Calculated properties

- cubic V3Ir [No. 225], (1 1 0) slab, slab thickness = 10.5 Å: DFT (PBEsol) calculated E_gap 0.0 eV [measured: bulk V3Ir (A15, Pm-3n): band gap 0 eV (a metal, no gap)]
- orthorhombic Zr2TiIr2RhIn3 [No. 38]: hybrid DFT (HSE06) mean atomic volume 18 Å³ per atom
- roquesite (copper indium disulfide), arsenic-on-indium substitution (As_In), 1 in every 8 substituted: SOGGA11 (remark: doubtful: it includes the strain energy of another functional's geometry) energy of substitution 2.5 eV
- trigonal Hf5S2Se6Te2 [No. 156], arsenic-on-tellurium substitution (As_Te) (site 1 of 2), 1 in every 6 substituted: rev-vdW-DF2 (remark: doubtful: it includes the strain energy of another functional's geometry) energy of substitution 0.9 eV
- L12 Ni3Ge [No. 221]: r²SCAN+rVV10+SOC N(E) within ~0.4 eV of EF 0.647 states/eV per atom
- rhombohedral InNbO3 [No. 148]: r²SCAN+rVV10 lattice constant a 5.273 Å, lattice constant c 20.94 Å, mass per unit volume 5.053 g/cc, average nearest-neighbor distance ⟨dNN⟩ 2.016 Å, mean interlayer distance 6.979 Å
- cubic YRhPdIn [No. 216], iridium-on-rhodium substitution (Ir_Rh), 1 in every 8 substituted: N12 N(E) within ~0.4 eV of EF 0.609 states/eV per atom
- hexagonal TiPtGa [No. 194], (11-20) slab, slab thickness = 4.4 Å: DFT (r2SCAN) work function 4.7 eV
- tetragonal Zr2Ag3 [No. 139], (1 1 0) slab, slab thickness = 9.5 Å: hybrid DFT (HSE06) calculated E_gap 0.0 eV
- tetragonal Zr5TiSi4 [No. 83]: DFT (PBEsol) formation energy per atom -0.9 eV/atom
- trigonal AgGaP2Se6 [No. 163], two-dimensional (2D) nanosheet, 2L: rev-vdW-DF2 cleaving energy 0.3 J m⁻²
- ScNb2Al [P4/mmm], Zr substituting for Sc, 1 in 8: BEEF-vdW (remark: doubtful: it includes the strain energy of another functional's geometry) energy of substitution -0.1 eV
- Pb3Sn2S2Te3 [Cm], Al substituting for Sn (next to 3 S and 3 Te), 1 in 6: PET-OMAD-S (machine-learned potential) energy of substitution -0.3 eV
- orthorhombic TiSi6C7 [No. 44]: PET-MAD-S 1.6 (machine-learned potential) formation energy per atom -0.3 eV/atom
- tetragonal Rb3O4F [No. 139], (1 0 0) slab, slab thickness = 6.1 Å: DFT (PBEsol) surface energy 0.3 J m⁻²
- tetragonal ZnAl6SnN8 [No. 111]: evGW0@r²SCAN calculated largest Eg near the Fermi energy 3.801 eV, calculated highest occupied to lowest unoccupied eigenvalue gap 3.801 eV